Simulation summary

Compound	Space group	System	Method	Remark	Calculated band gap Eg [eV]	experiment
SnPS3	#148	-	HSE	-	2.11	-
Cs3Li2Cl5	#44	constrained to the Cs3Li2Br5 lattice	r²SCANh+SOC	-	5.87	-
NiBi2	#12	uniaxial strain ε = +1.6% along [001]	GGA-PBEsol	-	0.00	-
AgCu2Bi	#59	constrained to the InCu2Bi lattice	r²SCAN	-	0.00	-
Ba2TiSnO6	#12	constrained to the Ba2PbSnO6 lattice	r²SCAN	-	2.47	-
Be2SeS	Imma	-	DD-r²SCANH	-	4.82	-
In4P2AsSb	#156	at a pressure of 4 GPa	vdW-DF2	-	0.00	-
MgB2S4	#87	-	r²SCAN+D3(BJ)-ATM	-	2.45	-
2H-MoTe2	-	uniaxial strain ε = +1% along [11-20]	RS-DDH	-	1.02	unstrained MoTe2 (2H, P63/mmc): band gap 1.0 eV (bulk, indirect)
Li2Zn2AsP	#8	-	rev-vdW-DF2	-	0.94	-
HfPt2Ni	#139	-	HSE	-	0.00	-
Mg3Y	#221	-	HSEsol	-	0.00	-
TiRu2	#227	constrained to the TiCo2 lattice	HISS+SOC	-	0.00	-
In2AlGaSe6	P1	at 2 GPa	TM	-	1.30	-
SrMgAl4	#191	uniaxial strain ε = -2% along [11-20]	HSE	-	0.00	-
LaOsH6	#166	-	HSE	doubtful	0.73	-
Mo2GaC	#160	-	HSE03	-	0.00	Mo2GaC (MAX phase): band gap 0 eV (a metal, no gap)
MgHg4S4Se	#160	biaxially strained by +0.8% in the (0001) plane	HISS	-	1.18	-
Hf3Se3S2Te	#1	-	rev-vdW-DF2	-	0.42	-
Rb2TlPO4	#44	constrained to the K2TlPO4 lattice	DD-r²SCANH	-	6.64	-
Y2Se3	#12	-	DD-PBE0	-	2.18	-
cubic Ca2Sn	-	-	M08-SO	-	2.74	Ca2Sn (PbCl2 type, Pnma): band gap 0.9 eV
In2Ga2P3As	#35	-	HSE	-	1.49	-
Mg2CdZnTe4	#8	-	RS-DDH	-	2.47	-
Ag2In2SSe3	#5	-	vdW-DF-cx	doubtful: the gap is so narrow that the bands may be crossed or inverted	0.03	-
BaZrF6	Fm-3m	-	evGW0@r²SCAN	-	11.23	-
KNaAl2Si2	#99	-	TASK	-	0.00	-
HgGa4P4S	#160	-	AM05	-	1.33	-
CdHg3Te4	#160	-	HSE	-	0.18	-
Sr4HfPbO8	#10	+6.75% shear, axes [001] and [010]	HSE	-	3.38	-
wurtzite AlP	P63mc	+0.8% biaxial strain in the (0001) plane	r²SCAN50	-	4.86	unstrained AlP (F-43m): band gap 2.45 eV (300 K, indirect)
SnSi2	#119	at a pressure of 4 GPa	HSE	-	0.73	-